When a Ba monovacancy in barium magnesium carbonate [R3̄, No. 148] is calculated with r²SCAN with HSE06 band edges (remark: further charges may be stable), the ZPL of the conduction-band-to-defect transition (initial charge state -1) is 4.30 eV, the Franck–Condon shift for electron capture at charge -1 is 1.37 eV, the mean phonon energy of the q → q − 1 electron-capture transition with q = -1 is 89 meV, the classical electron capture barrier for charge state -1 is 1.58 eV, the PL peak position for radiative electron capture by the -1 charge state is 2.93 eV and the spectral width of the emission at room temperature (e⁻ capture, initial q = -1) is 0.85 eV. When Ni replacing Be in BeSiAsP [Cc, No. 9] is calculated with r²SCAN with HSE06 band edges, the photoluminescence linewidth at room temperature for recombination of a valence-band hole with the defect in charge state -1 is 0.22 eV. We ran DD-RSH-CAM on a S monovacancy in 8H-zinc sulphide [P6₃mc, No. 186] (site 2b at 1/3 2/3 0.47) and found that its transition level ε(2+/0) measured from the VBM is 1.88 eV, its transition level ε(2+/0) measured down from the CBM is 2.22 eV, its transition level ε(0/-) measured from the VBM is 3.60 eV, its transition level ε(0/-) measured down from the CBM is 0.50 eV, its transition level ε(-/2-) measured from the VBM is 3.78 eV and its transition level ε(-/2-) measured down from the CBM is 0.31 eV. When the (001) surface of TaIrSi [Pnma] (ending in Ir over Si) is calculated with r2SCAN meta-GGA, the E_surf is 2.95 J/m^2. We ran r2SCAN meta-GGA on C on O's site next to Zr on Hf's site in monoclinic HfO2 [P21/c] and found that its pair binding energy ((C_O–Zr_Hf)⁴⁺ formed from C_O⁴⁺ + Zr_Hf⁰, isolated defects minus complex) is 0.03 eV, its pair binding energy ((C_O–Zr_Hf)³⁺ formed from C_O³⁺ + Zr_Hf⁰, isolated defects minus complex) is 0.05 eV, its pair binding energy ((C_O–Zr_Hf)⁺ formed from C_O⁺ + Zr_Hf⁰, isolated defects minus complex) is 0.11 eV and its pair binding energy ((C_O–Zr_Hf)²⁻ formed from C_O²⁻ + Zr_Hf⁰, isolated defects minus complex) is 0.11 eV. We ran HSE06 hybrid DFT on C replacing O complexed with Y replacing Zr in monoclinic zirconium dioxide and found that its transition level ε(-/3-) measured from the VBM is 3.37 eV and its transition level ε(-/3-) measured down from the CBM is 1.84 eV. We ran r²SCAN+U on the (001) surface of Ba6Mn5O16 [Cmce] (ending in half a plane of O over Mn, from the bulk band edges) and found that its EA is 3.34 eV. When Sb replacing Sn in wurtz-stannite Li₂CdSnS₄ (in the growth that favours it most) is calculated with r²SCAN with HSE06 band edges, the E_form at the VBM (q = +1) is -1.25 eV, the E_form at the VBM (q = 0) is 0.76 eV and the E_form at the VBM (q = -1) is 2.89 eV. We ran r2SCAN meta-GGA on CaLa₅Y₆(101̄) [C2/m, No. 12] (terminated by CaLa₅Y₆ over CaLa₅Y₆) and found that its E_surf is 0.80 J/m^2. We ran r2SCAN meta-GGA on ScTi₉N₉ [P1̄, No. 2] and found that its formation energy is -1.90 eV per atom. We ran r²SCAN+rVV10 on Ti₂CBi [Pmmn, No. 59] and found that its formation energy is -0.69 eV per atom. We ran r2SCAN meta-GGA on a neutral C monovacancy in Zr₂Al₄C₅ [R3̄m, No. 166] (site 6c at 0 0 0.14, C-rich) and found that its unrelaxed formation energy E_f is 0.87 eV and its variation of the total magnetic moment is 0.0 μ_B. When nickel ditelluride(100) [Pa3̄, No. 205] (terminated by Te over Ni) is calculated with r2SCAN meta-GGA, the outward displacement of the outermost Te atoms relative to the slab centre is 0.01 Å. We ran r²SCAN+U on a random alloy of Zn0.25Mg0.75V2O4 [I41/a] and found that its enthalpy of mixing is -0.3 meV atom⁻¹, its interaction parameter Ω is -0.012 eV per shared site, its net spin magnetization is 0.00 μ_B/atom, its calculated density is 4.45 g/cm^3 and its volume in excess of the Vegard's law prediction is 0.0 %. We ran r2SCAN meta-GGA on LaPtGe(101) [I4₁md, No. 109] (terminated by La over Pt and, on the other side, terminated by La over Ge) and found that its average surface energy is 1.24 J/m^2 and its tensile surface stress averaged over both faces and all in-plane directions is 0.8 N/m. We ran r2SCAN meta-GGA on the (111) surface of PdCu3N [Pm-3m] (ending in half a plane of N over PdCu3) and found that its average surface stress (fxx + fyy)/2 (positive in tension) is 1.4 N/m. We ran r²SCAN+rVV10 on a neutral Y monovacancy in yttrium tritelluride [Cmcm, No. 63] (Y-rich) and found that its unrelaxed formation energy E_f is 6.34 eV. When Al replacing Zn in Mg₃ZnTe₄ [P4̄3m, No. 215] (in the growth that favours it most) is calculated with r²SCAN+rVV10 with HSE06 band edges, the energy of defect formation with the Fermi level at the gap centre is 0.04 eV. We ran r²SCAN+rVV10 with HSE06 band edges on Cl on Se's site in Mg2P2Se6 [R-3] (in the growth that favours it most) and found that its energy of defect formation with the Fermi level at the gap centre is 1.24 eV. We ran r2SCAN meta-GGA on the (10-10) surface of Sr4Ta2O9 [P63/m] (ending in 2 Sr (out of Sr2Ta2) over 2 O, O, O, 2 Ta (out of Sr2Ta2) and 2 O) and found that its outward displacement of the outermost Sr atoms relative to the slab centre is -0.18 Å. We ran r²SCAN with HSE06 band edges on Sr on Bi's site in Sr2Bi2O5 [P21/m] (site 2e at 0.62 0.25 0.04) and found that its ZPL of the conduction-band-to-defect transition (initial charge state 0) is 2.22 eV, its Franck–Condon shift for electron capture at charge 0 is 0.83 eV, its mean phonon energy of the q → q − 1 electron-capture transition with q = 0 is 35 meV, its S (Huang–Rhys, lower bound) for e⁻ capture at q = 0 is 23.7, its classical electron capture barrier for charge state 0 is 0.58 eV and its PL peak position for radiative electron capture by the 0 charge state is 1.39 eV. We ran r²SCAN with HSE06 band edges on a Si-on-Mg antisite defect in MgCdSi₂P₄ [I4̄, No. 82] and found that its photoluminescence linewidth at room temperature for recombination of a valence-band hole with the defect in charge state +1 is 0.34 eV. When the (101) surface of Cu2CdGeTe4 [I-42m] (ending in half a plane of Cd over Te, from the bulk band edges) is calculated with r²SCAN+rVV10, the EA is 4.59 eV. We ran r2SCAN meta-GGA on a single tungsten impurity atom in Sn₃Ge [P4̄m2, No. 115] (remark: it replaces Sn) and found that its ΔH_sol at saturation is 3.51 eV, its volume difference relative to the pure host is -12.1 Å³ per solute atom and its μ_solute is 1.2 μ_B. We ran r2SCAN meta-GGA on the (011) surface of TiTa4W3 [Pmmm] (ending in TaW over TaW and TaW) and found that its work function Φ is 3.96 eV. When LiBrO₄·H₂O(101) [C2/c, No. 15] (terminated by a half layer of O over a half layer of O and H, from the bulk band edges) is calculated with r2SCAN meta-GGA, the valence band maximum below the vacuum level is 8.60 eV. When S replacing F in cubic barium fluoride is calculated with r²SCAN with HSE06 band edges (remark: further charges may be stable), the zero-phonon line energy E_ZPL for capture of a hole by the defect with charge -1 is 4.73 eV, the reorganisation energy λ for hole capture by a centre of charge -1 is 1.16 eV, the mean phonon energy of the q → q + 1 hole-capture transition with q = -1 is 31 meV, the lower limit of the Huang-Rhys parameter for hole capture at q = -1 is 37.3, the crossing-point barrier for nonradiative multiphonon hole capture by the center in charge state -1 is 2.75 eV and the PL band maximum ħω_max for radiative capture of a VBM hole in charge state -1 is 3.57 eV. When Si on Ga's site next to Te on As's site in zinc-blende GaAs [F-43m] is calculated with HSE06 hybrid DFT, the pair binding energy ((Si_Ga–Te_As)²⁺ formed from Si_Ga⁺ + Te_As⁺, isolated defects minus complex) is -0.49 eV and the pair binding energy ((Si_Ga–Te_As)⁰ formed from Si_Ga⁺ + Te_As⁺ + 2 e⁻, isolated defects minus complex) is -0.04 eV. When Sb replacing Te in barium telluride [P6₃/mmc, No. 194] is calculated with r²SCAN+rVV10 with HSE06 band edges, the ZPL of the conduction-band-to-defect transition (initial charge state 0) is 1.16 eV, the Franck–Condon shift for electron capture at charge 0 is 0.27 eV, the mean phonon energy of the q → q − 1 electron-capture transition with q = 0 is 13 meV, the S (Huang–Rhys, lower bound) for e⁻ capture at q = 0 is 21.1, the classical electron capture barrier for charge state 0 is 0.71 eV and the PL peak position for radiative electron capture by the 0 charge state is 0.89 eV. We ran r²SCAN with HSE06 band edges on Al replacing Sn in ZnSnAsP [I2₁2₁2₁, No. 24] and found that its transition level ε(0/-) measured from the VBM is 0.02 eV and its transition level ε(0/-) measured down from the CBM is 1.12 eV. We ran r2SCAN meta-GGA on La₆Mg₅Ga(010) [Cmmm, No. 65] (terminated by Mg over Mg and 2 La) and found that its work function Φ is 3.40 eV. We ran r2SCAN meta-GGA on a single copper impurity atom in Ba₂Nb₅O₉ [P4/mmm, No. 123] (remark: it replaces Nb; with a chemical potential of -0.64 eV for the replaced atom) and found that its solution energy referenced to the solute's elemental chemical potential is 2.06 eV.